Calculated properties

formula	symmetry	case	functional	remark	result	experiment
Mg2Rh	I4/mmm, #139	-	r2SCAN+rVV10	-	bulk modulus B 75 GPa	-
YTiNbO6	P21/c	-	r²SCAN	-	computed smallest direct gap 3.77 eV	-
Rb24BaCd7I40	I-4m2	-	HSEsol	-	enthalpy of formation -1.35 eV atom⁻¹	-
Mo4N3	Imm2	-	r²SCAN	-	volumetric mass density 9.31 g/cm3; E_compound − E_competing phases 4 meV atom⁻¹; cohesive energy per atom 5.73 eV atom⁻¹; density of states at the Fermi level 0.41 per eV per atom	-
Mg4Al6O12Se	I-43m, #217	-	HSE	-	computed band gap 5.04 eV	-
β-TiCu4	-	-	r²SCAN	-	elongation ratio of the Wulff shape 1.03; Wulff shape flatness 1.02; Wulff-averaged surface energy 1.985 J m-2; formation energy ΔE_f for a 5 nm crystallite 0.101 eV atom⁻¹; sphericity of the equilibrium crystal shape 0.95	-
NaMnVO4	Pnma, #62	-	HSE	-	computed smallest direct gap 3.30 eV	-
CuCdAlTe3	I-42d, #122	(106) face	r2SCAN+rVV10	-	γ_surf 0.50 J m-2	-
Mg2InSbO6	R3, #146	-	r²SCAN	-	volumetric mass density 5.66 g/cm3; E_compound − E_competing phases -3 meV atom⁻¹; cohesive energy per atom 4.77 eV atom⁻¹	Mg2InSbO6 (rhombohedral Mg3TeO6 type, R-3): density 5.43 g/cm³ (X-ray density)
PSe	P2_1/c, #14	(100) face	r2SCAN+rVV10	-	ionisation energy 5.66 eV	-
V2B	I4/mcm, #140	-	r²SCAN	-	enthalpy of formation -0.61 eV atom⁻¹	-
ScZrNi2Sn2	R3m	(01-12) surface, no spin	r²SCAN	-	γ_surf 1.65 J m-2	-
2H-LiTaS2	P63/mmc	neutral S vacancy	r²SCAN	-	change in total supercell magnetisation on introducing a vacancy 0.00 Bohr magnetons	-
Y2Ni21B6	Fm-3m, #225	(111) face, non-spin-polarized	r²SCAN	-	γ_surf 2.12 J m-2	-
Mg2MnWO6	R3	-	r²SCAN	-	magnetic moment 0.00 μB/atom	-
normal spinel MgAl2O4	-	(100) face	band alignment in G0W0 (on r2SCAN's bands)	a learned potential puts a cut that couldn't be used 0.15 J/m² lower	E_vac − E_VBM (G0W0, lowest-energy surface) 8.81 eV; E_vac − E_CBM (G0W0, most stable face) -0.01 eV	-